First-principles data

C2/m TiO(20-1) on R-3m NaRhO2(10-14) by r2SCAN+rVV10 with HSE06 band edges (remark: this method failed a lab check: a barrier's change between two metals on one substrate) => n-type Schottky barrier 1.77 eV, p-type Schottky barrier 1.48 eV